Simulation summary

V10Ga6N in P-31m / r2SCAN / field gradient Vzz (Ga) -6.87 ×10²¹ V/m² / field gradient's asymmetry (Ga) 0.74 / quadrupole coupling size (Ga) 28.4 MHz / highest NQR line (Ga) 15.4 MHz / field gradient Vzz (N) -0.14 ×10²¹ V/m² / field gradient's asymmetry (N) 0.00
Rb₃TaTeSe₃ in R3m / r2SCAN+rVV10 / mean Bader charge (Rb) 0.80 e / mean Bader charge (Ta) 1.77 e / mean Bader charge (Te) -1.07 e / mean Bader charge (Se) -1.04 e